Simulation summary

Compound & System & Functional & Remark & Result \\
\hline
BF$_2$* → BF* + F* on Mo(111) & - & harmonic transition-state theory on r2SCAN+rVV10//rev-vdW-DF2 & the same calculation in rev-vdW-DF2 missed its lab check on barriers & log10(k$_f$/s⁻¹) at 200 °C 8.5; log10(k$_f$/s⁻¹) at 300 °C 9.3; log10(k$_f$/s⁻¹) at 400 °C 9.9; log10 k$_b$ (s⁻¹ per site, unit coverages) at 300 °C 5.2 \\
the reaction Rh(acac)3* + O* → Rh(acac)2* + CH3C(O)2CHC(CH3)O* on Rh(111) precovered with 5.1 O per nm² & 1.57 nm² cell, acac: acetylacetonate & harmonic transition-state theory on optB88-vdW//rev-vdW-DF2 & the same calculation in rev-vdW-DF2 missed its lab check on clean surfaces' barriers; the barrier may be too low, as DFT didn't follow the whole path; DFT didn't follow the whole path; may be too fast, as any rise to the separated fragments isn't counted & log10 of the forward rate constant in s⁻¹ at 200 °C, per site at unit coverages -3.4; log10 of the forward rate constant in s⁻¹ at 300 °C, per site at unit coverages -0.3; log10 of the forward rate constant in s⁻¹ at 400 °C, per site at unit coverages 1.8 \\
c-[C(C)CHCHCHCH]* + O* → c-[C(C)CCHCHCH]* + OH* on Ru(0001) & - & harmonic transition-state theory on RPBE//rev-vdW-DF2 & - & log10 of the forward rate constant in s⁻¹ at 200 °C, per site at unit coverages -5.4; log10 of the forward rate constant in s⁻¹ at 300 °C, per site at unit coverages -2.2; log10 of the forward rate constant in s⁻¹ at 400 °C, per site at unit coverages 0.1; log10 k$_b$ (s⁻¹ per site, unit coverages) at 300 °C 5.9 \\
reaction Ti(Cp)* → Ti(cyclo[CCHCHCHCH])* + H* on N/Ti-terminated TiN(100) & - & harmonic transition-state theory on rev-vdW-DF2 & this method missed its lab check on barriers & log10(k$_f$/s⁻¹) at 200 °C -1.5; log10(k$_f$/s⁻¹) at 300 °C 0.9; log10(k$_f$/s⁻¹) at 400 °C 2.6; log10 k$_b$ (s⁻¹ per site, unit coverages) at 300 °C 8.4 \\
the reaction cyclo[CCCH2CHCCCHCH2]* → CCHCH2CCCH2CHC* on Ir(211) & - & harmonic transition-state theory on RPBE//rev-vdW-DF2 & - & log10(k$_f$/s⁻¹) at 200 °C 3.9; log10(k$_f$/s⁻¹) at 300 °C 5.6; log10(k$_f$/s⁻¹) at 400 °C 6.8; 300 °C reverse rate constant, log10(k/s⁻¹) 3.9 \\
the reaction CuI* + B* → Cu* + BI* on Cu(111) & - & harmonic transition-state theory on optB88-vdW//rev-vdW-DF2 & the same calculation in rev-vdW-DF2 missed its lab check on barriers; the saddle is only one stage's, and another may be higher; a lower minimum lies just before the saddle; DFT didn't follow the whole path & log10 of the forward rate constant in s⁻¹ at 200 °C, per site at unit coverages 13.0; log10 of the forward rate constant in s⁻¹ at 300 °C, per site at unit coverages 13.1; log10 of the forward rate constant in s⁻¹ at 400 °C, per site at unit coverages 13.1 \\